First-principles data

LiCo2P3O10 (space group P21/m) was studied in r²SCAN+U, where its relative volume increase over the lattice with all lithium extracted equals 1.6 %, its average voltage for full Li extraction equals 4.91 V, its binding energy averaged over all Li atoms in the crystal equals 4.91 eV per atom, its energy of the fully Li-extracted structure relative to competing phases equals 27 meV atom⁻¹ and its energy above hull (E_hull) of the Li-free host framework equals 27 meV atom⁻¹. LiCoPO4 (space group Cc) was studied in r²SCAN+U, where its relative volume increase over the lattice with all lithium extracted equals -9.6 %, its average voltage for full Li extraction equals 4.60 V, its binding energy averaged over all Li atoms in the crystal equals 4.60 eV per atom, its energy of the fully Li-extracted structure relative to competing phases equals 60 meV atom⁻¹ and its energy above hull (E_hull) of the Li-free host framework equals 60 meV atom⁻¹.